r²SCAN run on V5W2Mo5 (C2/m) finished: electrons per atom (filled shells, V 3d) = 3.9, band centre from the Fermi level (filled shells, V 3d) = -1.58 eV, electrons per atom (filled shells, W 5d) = 5.0, band centre from the Fermi level (filled shells, W 5d) = -2.40 eV, electrons per atom (filled shells, Mo 4d) = 5.3, band centre from the Fermi level (filled shells, Mo 4d) = -2.48 eV
r2SCAN+rVV10 run on Na2AgCdCl5 (Cmc21) finished: electrons per atom (filled shells, Ag 4d) = 9.9, band centre from the valence band top (filled shells, Ag 4d) = -1.61 eV, electrons per atom (filled shells, Cd 4d) = 10, band centre from the valence band top (filled shells, Cd 4d) = -7.46 eV, electrons per atom (filled shells, Cl 3p) = 5.7, band centre from the valence band top (filled shells, Cl 3p) = -2.44 eV
r²SCAN run on ErTmO2Se (P21/m) finished: electrons per atom (filled shells, Er 5d) = 1.4, band centre from the valence band top (filled shells, Er 5d) = -3.42 eV, electrons per atom (filled shells, Tm 5d) = 1.4, band centre from the valence band top (filled shells, Tm 5d) = -3.36 eV, electrons per atom (filled shells, O 2p) = 4.9, band centre from the valence band top (filled shells, O 2p) = -3.27 eV
r²SCAN run on YRhIrGe2 (P4/nmm) finished: electrons per atom (filled shells, Y 4d) = 2.0, band centre from the Fermi level (filled shells, Y 4d) = -2.71 eV, electrons per atom (filled shells, Rh 4d) = 8.4, band centre from the Fermi level (filled shells, Rh 4d) = -2.97 eV, electrons per atom (filled shells, Ir 5d) = 8.1, band centre from the Fermi level (filled shells, Ir 5d) = -3.17 eV
r2SCAN+rVV10 run on AgBr4Cl (P-1) finished: electrons per atom (filled shells, Ag 4d) = 9.9, band centre from the valence band top (filled shells, Ag 4d) = -2.36 eV, electrons per atom (filled shells, Br 4p) = 5.1, band centre from the valence band top (filled shells, Br 4p) = -2.72 eV, electrons per atom (filled shells, Cl 3p) = 5.2, band centre from the valence band top (filled shells, Cl 3p) = -2.89 eV
r²SCAN run on BaMnAsF (P4/nmm) finished: electrons per atom (filled shells, Ba 5p) = 6.0, band centre from the valence band top (filled shells, Ba 5p) = -13.14 eV, electrons per atom (filled shells, Mn 3d) = 5.5, band centre from the valence band top (filled shells, Mn 3d) = -2.90 eV, electrons per atom (filled shells, As 4s) = 1.7, band centre from the valence band top (filled shells, As 4s) = -10.43 eV
r²SCAN run on cubic double perovskite lead scandium tantalum oxide finished: electrons per atom (filled shells, Pb 6s) = 1.9, band centre from the valence band top (filled shells, Pb 6s) = -5.86 eV, electrons per atom (filled shells, Pb 6p) = 0.8, band centre from the valence band top (filled shells, Pb 6p) = -3.02 eV, electrons per atom (filled shells, Sc 3d) = 1.2, band centre from the valence band top (filled shells, Sc 3d) = -2.90 eV
r2SCAN+rVV10 run on Co3RhTe8 (C2/m) finished: electrons per atom (filled shells, Co 3d) = 8.0, band centre from the Fermi level (filled shells, Co 3d) = -1.61 eV, electrons per atom (filled shells, Rh 4d) = 8.4, band centre from the Fermi level (filled shells, Rh 4d) = -2.74 eV, electrons per atom (filled shells, Te 5s) = 1.9, band centre from the Fermi level (filled shells, Te 5s) = -11.53 eV